La2NiSiTe6 in P4/mmm by WC -> formation enthalpy -0.50 eV atom⁻¹
GaBAl4N6 in Cm by PBEsol -> formation enthalpy -1.18 eV atom⁻¹